DFT results

TiNi₄Al₃ (space group R3̄m, rhombohedral), (011̄8) facet, slab: large / learned potential, on a structure that it relaxed and DFT didn't / MLIP adsorption energy of H (MLIP-relaxed structure, no DFT relaxation) -0.79 eV / MLIP adsorption energy of N (MLIP-relaxed structure, no DFT relaxation) -1.83 eV / adsorption energy of H relative to that of N from a machine-learned potential, on a structure relaxed with that potential rather than DFT 1.04 eV